Computed values

Within DFT (LDA), ilmenite-type zinc metatitanate(0001) surface (R$\bar{3}$, No. 148) (18.8 Å film) (remark: doubtful: it includes the strain energy of another functional's geometry) is found to have a surface energy σ of 0.71 J m⁻².
TiTa$_2$Si$_6$(001) surface (C222, No. 21) (19.7 Å film) was studied in DFT-PBEsol, where its surface energy σ equals 2.64 J m⁻².
Within DFT-PBEsol, rocksalt silver(I) chloride(110) surface (Fm$\bar{3}$m, No. 225) (3.9 Å film) is found to have a surface energy σ of 0.31 J m⁻².
Within DFT-r2SCAN, ordered Mg$_{0.5}$Zn$_{0.5}$O(11$\bar{2}$0) surface (P$\bar{6}$m2, No. 187) (7.0 Å film) is found to have a surface energy σ of 1.26 J m⁻².